Simulation summary

Formula & Case & Method & Remark & Energy of dissociation at 0 K [eV] \\
\hline
gas-phase dissociation GeF4(py)⁺ (in loosely held pieces) → GeF3(py)⁺ + F & py: pyridine & ωB97M-V//ωB97X-D3(BJ) & not checked against measurements & 1.65 \\
gas-phase fragmentation of the Ir(CO)(PF3)⁻ anion to Ir(PF3)⁻ and neutral CO & - & ωB97M-V//ωB97X-D3(BJ) & not checked against measurements; unsure, as CCSD(T) disagrees; includes a large, rough spin-orbit shift; a ground state's spin is unsure & 2.89 \\
SH⁻ + Zr(SH) fragmentation channel of gas-phase Zr(SH)2⁻ & - & ωB97M-V//ωB97X-D3(BJ) & not checked against measurements; a ground state's spin is unsure & 3.34 \\
gas-phase dissociation W(CO)4(NCMe)⁻ → W(CO)3(NCMe)⁻ + CO & NCMe: acetonitrile & ωB97M-V//ωB97X-D3(BJ) & not checked against measurements & 1.33 \\
gas-phase dissociation Ti(NMe2)3⁻ → Ti(NMe2)2 + NMe2⁻ & - & ωB97M-V//ωB97X-D3(BJ) & not checked against measurements; a ground state's spin is unsure & 3.14 \\
gas-phase dissociation ZnEt(NCO)⁻ → Zn(NCO) + C2H5⁻ & - & ωB97M-V//ωB97X-D3(BJ) & not checked against measurements & 3.59 \\
the gas-phase dissociation SiF2(NiPr2)⁺ → SiF(NiPr2)⁺ + F & - & ωB97M-V//ωB97X-D3(BJ) & not checked against measurements & 6.05 \\
the gas-phase dissociation SnClBr⁻ → SnCl + Br⁻ & - & ωB97M-V//ωB97X-D3(BJ) & not checked against measurements & 1.71 \\
the gas-phase dissociation IrO2Br⁺ → IrO2⁺ + Br & - & ωB97M-V//ωB97X-D3(BJ) & not checked against measurements & 3.16 \\
the gas-phase dissociation GeF3⁻ → GeF2⁻ + F & - & ωB97M-V//ωB97X-D3(BJ) & not checked against measurements & 5.87 \\
gas-phase dissociation GeMe(vinyl)⁻ → Ge(vinyl)⁻ + CH3 & - & ωB97M-V//ωB97X-D3(BJ) & not checked against measurements & 2.50 \\
gas-phase dissociation TiCp(NH2)⁻ → TiCp + NH2⁻ & - & ωB97M-V//ωB97X-D3(BJ) & not checked against measurements; a ground state's spin is unsure; spin-contaminated; more diffuse functions might bind the anion more; the ion is at best metastable & 3.60 \\
gas-phase dissociation GaMeCl2⁺ → GaCl2 + CH3⁺ & - & ωB97M-V//ωB97X-D3(BJ) & not checked against measurements & 2.64 \\
Cl atom loss from gas-phase MoO2Cl⁻ to give MoO2⁻ & - & ωB97M-V//ωB97X-D3(BJ) & not checked against measurements; a ground state's spin is unsure & 5.01 \\
gas-phase dissociation acac⁻ → CH3C(O)CHCO + CH3⁻ & parent molecule: the neutral radical of the acetylacetonato ligand & ωB97M-V//ωB97X-D3(BJ) & not checked against measurements & 3.88 \\
the gas-phase dissociation Fe(C6H6)⁺ → Fe + C6H6⁺ & - & ωB97M-V//ωB97X-D3(BJ) & not checked against measurements; unsure, as CCSD(T) disagrees; a structure keeps a stray imaginary mode & 3.95 \\
the gas-phase dissociation BMe(NEtMe)⁻ → BMe + NEtMe⁻ & - & ωB97M-V//ωB97X-D3(BJ) & not checked against measurements; more diffuse functions might bind the anion more; the ion is at best metastable & 3.36 \\
gas-phase dissociation InMe3(NMe3)⁻ (in loosely held pieces) → InMe2(NMe3)⁻ + CH3 & - & ωB97M-V//ωB97X-D3(BJ) & not checked against measurements; the ion is at best metastable; a dipole-bound anion wouldn't show in this basis & 1.59 \\
the gas-phase dissociation RuF(CO)⁻ → RuF⁻ + CO & - & ωB97M-V//ωB97X-D3(BJ) & not checked against measurements & 2.72 \\
the gas-phase dissociation MoF4Cl⁺ → MoF4⁺ + Cl & - & ωB97M-V//ωB97X-D3(BJ) & not checked against measurements & 2.18 \\
gas-phase dissociation Fe(OAc)2⁻ (rearranged) → Fe(OAc) + OAc⁻ & - & ωB97M-V//ωB97X-D3(BJ) & not checked against measurements; a ground state's spin is unsure & 2.74 \\
gas-phase dissociation InCl2(OSiMe3)⁺ → InCl2 + OSiMe3⁺ (rearranged) & - & ωB97M-V//ωB97X-D3(BJ) & not checked against measurements & 0.53 \\
gas-phase dissociation Te(SiMe3)F⁻ (rearranged) → Te(SiMe3)⁻ + F & - & ωB97M-V//ωB97X-D3(BJ) & not checked against measurements & 3.25 \\
gas-phase dissociation Nb(NtBu)(NEt2)⁻ → Nb(NtBu)⁻ + NEt2 & - & ωB97M-V//ωB97X-D3(BJ) & not checked against measurements; a ground state's spin is unsure; spin-contaminated & 3.18 \\